Calculated properties

formula; symmetry; method; remark; energy of mixing from HfTi3N4 and ZrTi3N4 in the Pmmm structure [meV/atom]
HfZrTi6N8; Fmmm; DFT (LDA); doubtful: it includes the strain energy of another functional's geometry; -0.238